Calculated properties

## Ge₄Zr₅ (P4₁2₁2), (Ge_Zr + Zr_Ge) defect complex, charge: 0
r²SCAN results
energy to exchange two nearby atoms: 4.71 eV

## ZrV2Ga4 (I4/mmm), V and Zr on each other's sites, charge: 0
r²SCAN results
energy to exchange two nearby atoms: 1.94 eV

## pyrophyllite dehydroxylate (Al₂O₁₁Si₄), (Al_Si + Si_Al) defect complex, charge: 0
r²SCAN+rVV10 results
energy to exchange two nearby atoms: 0.64 eV

## V2NiRh5 (I4/mmm), Ni and Rh on each other's sites, charge: 0
r²SCAN results
energy to exchange two nearby atoms: -0.28 eV

## olivine manganese(III) orthophosphate, (O_P + P_O) defect complex, charge: 0
r²SCAN+U results
remark: ends as another defect, in which an exchanged atom lies far from the site that it was given
energy to exchange two nearby atoms: 9.28 eV

## Sn7GeO16 (Immm), Ge and Sn on each other's sites, charge: 0
r²SCAN results
energy to exchange two nearby atoms: -0.14 eV

## alpha-yttrium trialuminide, (Al_Y + Y_Al) defect complex, charge: 0
r²SCAN results
energy to exchange two nearby atoms: 3.42 eV

## Gd2S3-type Sc2O3 (Pnma), O and Sc on each other's sites, charge: 0
r²SCAN results
energy to exchange two nearby atoms: 9.24 eV

## CuPd₆V (P4/mmm), (Cu_Pd + Pd_Cu) defect complex, charge: 0
r²SCAN results
energy to exchange two nearby atoms: 0.16 eV

## 1T-zirconium(IV) selenide (P3̄m1), (Se_Zr + Zr_Se) defect complex, charge: 0
r²SCAN+rVV10 results
remark: ends as another defect, in which an exchanged atom lies far from the site that it was given
energy to exchange two nearby atoms: 7.99 eV

## wolframite-type gallium orthotantalate, (Ga_Ta + Ta_Ga) defect complex, charge: 0
r²SCAN results
energy to exchange two nearby atoms: 1.00 eV

## YbBi2 (Cmcm), Bi and Yb on each other's sites, charge: 0
r²SCAN+rVV10 results
energy to exchange two nearby atoms: 2.03 eV

## LaPd2Ga2 (P4/nmm), Ga and Pd on each other's sites, charge: 0
r²SCAN results
energy to exchange two nearby atoms: 0.72 eV

## CuGeHf (I4/mmm), (Cu_Ge + Ge_Cu) defect complex, charge: 0
r²SCAN results
energy to exchange two nearby atoms: 1.77 eV

## chalcopyrite zinc tin nitride, (Sn_Zn + Zn_Sn) defect complex, charge: 0
r²SCAN results
energy to exchange two nearby atoms: 1.20 eV

## tetragonal YOF (P4/nmm), F and O on each other's sites, charge: 0
r²SCAN results
energy to exchange two nearby atoms: 0.29 eV

## AlInN₂ (Pna2₁), (Al_In + In_Al) defect complex, charge: 0
r²SCAN results
energy to exchange two nearby atoms: 0.68 eV

## FeLaSi₂ (Cmcm), (Fe_Si + Si_Fe) defect complex, charge: 0
r²SCAN results
energy to exchange two nearby atoms: 1.41 eV

## MnP-type zirconium monotelluride, (Te_Zr + Zr_Te) defect complex, charge: 0
r²SCAN results
energy to exchange two nearby atoms: 6.15 eV

## magnesium boronitride (P4/mmm), (B_Mg + Mg_B) defect complex, charge: 0
r²SCAN results
remark: ends as another defect, in which an exchanged atom lies far from the site that it was given
energy to exchange two nearby atoms: 2.96 eV

## La₂S₅Zr (Pnma), (La_Zr + Zr_La) defect complex, charge: 0
r²SCAN results
energy to exchange two nearby atoms: 1.75 eV

## Bi₂In₄S₉ (P2₁/m), (Bi_In + In_Bi) defect complex, charge: 0
r²SCAN+rVV10 results
energy to exchange two nearby atoms: 1.11 eV

## D022 titanium trialuminide, (Al_Ti + Ti_Al) defect complex, charge: 0
r²SCAN results
energy to exchange two nearby atoms: 2.07 eV

## chalcopyrite cadmium germanium diarsenide, (As_Ge + Ge_As) defect complex, charge: 0
r²SCAN+rVV10 results
energy to exchange two nearby atoms: 1.31 eV